Simulation summary

| compound | space group | method | density of states within about 0.4 eV of the Fermi level [states/eV per atom] |
|---|---|---|---|
| NiAu₈In₅ | Amm2 | r²SCAN | 0.328 |